Crystal, Symmetry, Case, Theory, Remark, Result
Ni, "Fm-3m, cubic", "open [11-2] step on the (111) surface, vicinal (132), 4.9 Å terraces, step height 1 ML, no reconstruction, Ni site with CN = 10 for r_cut = 2.94 Å", GGA-PBEsol, -, outward displacement from the bulk position normal to the vicinal surface 0.02 Å; average bond length change relative to bulk -0.3 %; centroid of the occupied d-projected DOS with respect to EF -1.92 eV; atomic magnetic moment 0.67 μ_B
ZrAl3, I4/mmm, "(110) surface, D023 structure, 17.0 Å slab, relaxed in the 1×1 cell, a cut that shares one atomic plane's atoms between the two sides, with Al outermost on both sides, for the Al atom 1.07 Å below the outermost atom", r²SCAN, r2SCAN probably overstates the clean faces' magnetism, outward displacement from the ideal bulk position 0.11 Å; in-plane displacement from the bulk position 0.02 Å; Bader effective charge Q -0.24 e; closest Al–Al separation 2.766 Å
Co, "P6_3/mmc, hexagonal", "[-12-10] step (for a miscut toward (0001)) on the (10-11) surface, 11-fold coordinated Co atom (cutoff 2.92 Å) on the unreconstructed (20-23) vicinal surface, monolayer-high steps, 10.0 Å wide terraces with closely spaced top two planes, PBEsol minimum-energy edge termination with 7-fold coordinated Co as its least coordinated atom", GGA-PBEsol, -, outward displacement from the bulk position normal to the vicinal surface 0.04 Å; average bond length change relative to bulk -0.2 %; centroid of the occupied d-projected DOS with respect to EF -2.12 eV; atomic magnetic moment 1.56 μ_B
Ta, "Im-3m, cubic", "kink in the [1-11]-directed step bounding the (110) terrace, Ta atom with coordination number 7 (cutoff 3.41 Å) on the unreconstructed (13 11 -4) vicinal surface, kink spacing 9.5 Å, terrace width 9.6 Å", GGA-PBEsol, -, outward displacement from the bulk position normal to the vicinal surface -0.29 Å; average bond length change relative to bulk -4.8 %; centroid of the occupied d-projected DOS with respect to EF -1.49 eV
NiAl3(0 0 1) slab, "Pnma, orthorhombic", "cementite-type structure, axes c < a < b, 19.0 Å slab, relaxed in the 1×1 cell, cut between atomic planes 1.10 Å apart, with Al outermost on both sides, for the Al atom 0.82 Å below the outermost atom", r²SCAN, -, outward displacement from the ideal bulk position 0.21 Å; in-plane displacement from the bulk position 0.11 Å; Bader effective charge Q 1.38 e; shortest Al-Ni interatomic distance 2.374 Å
SiO2, P41212, "(001) surface, α-cristobalite structure, 20.7 Å slab, relaxed in the 1×1 cell, cut between atomic planes 0.79 Å apart, with O outermost on both sides, for the O atom 1.58 Å below the outermost atom", r²SCAN, "may depend on the slab's thickness; the slab may have begun to change phase, so it may depend on the thickness", outward displacement from the ideal bulk position -0.77 Å; in-plane displacement from the bulk position 1.12 Å; Bader effective charge Q -1.63 e; shortest O-Si interatomic distance 1.606 Å
SiC, F-43m, "(100) surface, 19.6 Å slab, relaxed in the 1×1 cell, cut between atomic planes 1.09 Å apart, with Si outermost on one side and C on the other, on the side cut with Si outermost, for the outermost Si atom", r²SCAN, may depend on the slab's thickness, outward displacement from the ideal bulk position 0.01 Å; in-plane displacement from the bulk position 0.00 Å; Bader effective charge Q 1.33 e; shortest Si-C interatomic distance 1.9 Å
AlN, F-43m, "(100) surface, 19.7 Å slab, relaxed in the 1×1 cell, cut between atomic planes 1.09 Å apart, with N outermost on one side and Al on the other, on the side cut with N outermost, for the N atom 2.05 Å below the outermost atom", r²SCAN, may depend on the slab's thickness, outward displacement from the ideal bulk position -0.01 Å; in-plane displacement from the bulk position 0.00 Å; Bader effective charge Q -2.35 e; shortest N-Al interatomic distance 1.882 Å; atomic magnetic moment 0.09 μ_B
W, "Im-3m, cubic", "[0-11] step (for a miscut toward (100)) on the (211) surface, vicinal (833), 10.0 Å terraces, step height 1 ML, no reconstruction, W site with CN = 13 for r_cut = 3.28 Å", GGA-PBEsol, -, outward displacement from the bulk position normal to the vicinal surface 0.03 Å; average bond length change relative to bulk -0.6 %; centroid of the occupied d-projected DOS with respect to EF -3.05 eV
MoP, P-6m2, "(10-11) surface, WC-type structure, 16.8 Å slab, relaxed in the 1×1 cell, cut between atomic planes 1.75 Å apart, with Mo outermost on one side and P on the other, on the side cut with P outermost, for the Mo atom 0.53 Å below the outermost atom", r²SCAN, r2SCAN probably overstates the clean faces' magnetism, outward displacement from the ideal bulk position -0.12 Å; in-plane displacement from the bulk position 0.11 Å; Bader effective charge Q 0.83 e; shortest Mo-P interatomic distance 2.39 Å; atomic magnetic moment 0.44 μ_B
Cu3Au, Pm-3m, "(111) surface, L12 structure, 17.2 Å slab, relaxed in the 1×1 cell, cut between atomic planes 2.16 Å apart, with Cu and Au outermost on both sides, for the outermost Au atom", r²SCAN, -, outward displacement from the ideal bulk position 0.05 Å; in-plane displacement from the bulk position 0.00 Å; Bader effective charge Q -0.53 e; shortest Au-Cu interatomic distance 2.642 Å
ZnSe(1 1 1) slab, "F-43m, cubic", "relaxed 1×1 slab with Zn and Se terminations, thickness 19.6 Å, interlayer spacing at the cut 2.45 Å, Zn-terminated side, Se at a depth of 0.54 Å from the outermost atom", r²SCAN, may depend on the slab's thickness, outward displacement from the ideal bulk position 0.14 Å; in-plane displacement from the bulk position 0.00 Å; Bader effective charge Q -0.79 e; shortest Se-Zn interatomic distance 2.377 Å
SrF2(1 1 0) slab, "Fm-3m, cubic", "C1 fluorite lattice cleaved at a 2.05 Å interlayer gap, 16.4 Å slab relaxed with 1×1 in-plane periodicity, Sr and F in the outer layer of each face, for Sr located 0.13 Å below the highest surface atom", r²SCAN, -, outward displacement from the ideal bulk position -0.14 Å; in-plane displacement from the bulk position 0.00 Å; Bader effective charge Q 1.72 e; shortest Sr-F interatomic distance 2.403 Å
MoC(10-10) slab, "P-6m2, hexagonal", "WC-type structure, 17.7 Å slab relaxed in a 1×1 surface cell, cleaved between planes 1.68 Å apart, C-terminated on one side and Mo-terminated on the other, on the C-terminated face, for the C atom 2.30 Å below the topmost atom", r²SCAN, -, outward displacement from the ideal bulk position -0.02 Å; in-plane displacement from the bulk position 0.00 Å; Bader effective charge Q -1.28 e; shortest C-Mo interatomic distance 2.186 Å